| Formula | Space group | Method | Result |
|---|---|---|---|
| MgAs4 | P21/c | DFT (r2SCAN) | electron density-of-states effective mass 0.58 mₑ; effective conduction band density of states (300 K) 1.1e+19 cm^-3; spacing of the two lowest CBs 0.81 eV; effective mass of holes 0.38 mₑ; mdh* 0.38 mₑ; Nv at room temperature 5.9e+18 cm^-3 |
| Ti4ZnGeN2 | P-6m2, #187 | DFT (r2SCAN) | stiffness coefficient c11 299 GPa; stiffness coefficient c12 94.3 GPa; stiffness coefficient c13 103 GPa; stiffness coefficient c33 288 GPa; stiffness coefficient c44 111 GPa |